formula  space group  method  result
F$_6$Sr$_2$V  P2$_1$/c  r2SCAN+U  stiffness matrix element C$_{46}$ 2.1 GPa
InO$_{12}$Ru$_2$Sr$_6$  C2/m  r2SCAN  theoretical energy gap for the semiconducting spin direction 2.10 eV
Li2VP2O7  P-1  r2SCAN+U shifted to the HSE06 gap  n(0) 1.63; ion-clamped dielectric constant 2.67; real refractive index (589 nm) 1.65; birefringence Δn at long wavelengths 0.019; refractive-index anisotropy at 589 nm 0.019; Abbe number (ν$_d$) 70
MgNTiY$_2$  P4/mmm  r2SCAN  mean net atomic charge of Y from Bader analysis 1.28 e; mean net atomic charge of Mg from Bader analysis -0.46 e; mean net atomic charge of Ti from Bader analysis -0.06 e; mean net atomic charge of N from Bader analysis -2.04 e
Ni15PtZn4  P4/mmm  r2SCAN  cell volume per atom 11 Å^3/atom
Cu$_2$Sc$_2$Zn  P4/mbm  r2SCAN  cell volume per atom 17 Å^3/atom
CuIrRhSn  F-43m  r2SCAN  4d orbital population per Rh atom (occupied states) 8.5; centroid of the occupied Rh 4d PDOS (E$_F$ = 0) -2.50 eV; 5d orbital population per Ir atom (occupied states) 8.3; centroid of the occupied Ir 5d PDOS (E$_F$ = 0) -2.75 eV; 3d orbital population per Cu atom (occupied states) 9.7; centroid of the occupied Cu 3d PDOS (E$_F$ = 0) -2.40 eV
Ba2PdGe  R3m  HSE06  theoretical E$_{gap}$ 0.0 eV
Ru4Ga3B2  P4/mmm  r2SCAN  average Bader volume of Ru 14.8 Å³; average Bader volume of Ga 11.0 Å³; average Bader volume of B 7.2 Å³
Bi$_2$O$_6$PdZr  C2  r2SCAN shifted to the HSE06 gap  E$_{onset}$ (direct absorption, α = 1/μm) 2.80 eV; theoretical offset of the absorption onset above the band gap 0.19 eV; E$_{onset}$ (direct absorption, α = 10/μm) 3.47 eV; direct-transition absorption coefficient α(589 nm) 0.00 per μm; ideal PCE at 0.5 μm absorber thickness (direct transitions only) 6.2 %
Mn$_3$O$_{16}$Sn$_2$Ti$_3$  Cm  r2SCAN+U shifted to the HSE06 gap  E$_{onset}$ (direct absorption, α = 1/μm) 3.58 eV; theoretical offset of the absorption onset above the band gap 0.22 eV; E$_{onset}$ (direct absorption, α = 10/μm) 4.03 eV; direct-transition absorption coefficient α(589 nm) 0.00 per μm; ideal PCE at 0.5 μm absorber thickness (direct transitions only) 1.0 %
HfPd$_2$Pt  P4/mmm  r2SCAN  cell volume per atom 16 Å^3/atom
CrMnTaTi  F-43m  r2SCAN  site-projected magnetic moment of Ti -0.45 μ_B; site-projected magnetic moment of Ta -0.34 μ_B; site-projected magnetic moment of Cr 1.68 μ_B; site-projected magnetic moment of Mn 1.04 μ_B
Ni(UO$_2$)$_2$(AsO$_4$)$_2$·12H$_2$O  P-1  r2SCAN+U+rVV10  modulus of the arsenic nuclear quadrupole coupling e²Qq/h 6.02 MHz; highest NQR transition frequency for As 3.10 MHz
AlK$_3$O$_8$P$_2$  C2/m  r2SCAN  hole effective mass along a direction 18° from [10−1] 1.3 m0; m$_h$* (∥ b) 1.7 m0
BaF$_6$InK  P-31c  r2SCAN with spin–orbit coupling  band gap E$_g$ including spin-orbit coupling (r2SCAN) 6.10 eV
HgNa$_4$Tl$_3$  P-4m2  r2SCAN  reflectance trough wavelength 440 nm; reflectance at the dip 61 %
CrVW$_2$  P4/mmm  r2SCAN  average Bader volume of V 9.8 Å³; average Bader volume of W 17.6 Å³; average Bader volume of Cr 11.1 Å³
La$_2$SSe  R-3m  r2SCAN+rVV10  zz component of the La electric-field-gradient tensor in its principal axis system 0.16 ×10²¹ V/m²; EFG asymmetry parameter η at the La site 0.00; modulus of the lanthanum nuclear quadrupole coupling e²Qq/h 0.781 MHz; highest NQR transition frequency for La 0.167 MHz; zz component of the Se electric-field-gradient tensor in its principal axis system 0.05 ×10²¹ V/m²; EFG asymmetry parameter η at the Se site 0.00
Fe$_2$SnY$_6$  Immm  r2SCAN  mean net atomic charge of Y from Bader analysis 1.07 e; mean net atomic charge of Fe from Bader analysis -2.02 e; mean net atomic charge of Sn from Bader analysis -2.39 e
Na2AgSb  Cmcm  r2SCAN+rVV10  4d orbital population per Ag atom (occupied states) 9.9; barycentre of the filled part of the Ag 4d band referenced to the valence band edge E$_v$ -4.35 eV; 5s orbital population per Sb atom (occupied states) 1.7; barycentre of the filled part of the Sb 5s band referenced to the valence band edge E$_v$ -8.62 eV; 5p orbital population per Sb atom (occupied states) 4.5; barycentre of the filled part of the Sb 5p band referenced to the valence band edge E$_v$ -1.44 eV
CuGa$_4$Zn  I4/mcm  r2SCAN  4p orbital population per Ga atom (occupied states) 2.2; centroid of the occupied Ga 4p PDOS (E$_F$ = 0) -4.12 eV
Ag$_2$F$_6$Si  C2/m  r2SCAN shifted to the HSE06 gap  RI at 589 nm (along b) 1.54; refractive index at 13° from [001] at a wavelength of 589 nm 1.54; refractive index at 589 nm for light polarized at 52° to a 1.56
Ge$_3$Y$_2$Zn$_2$  Cmcm  r2SCAN  average Bader volume of Y 16.4 Å³; average Bader volume of Zn 15.9 Å³; average Bader volume of Ge 25.0 Å³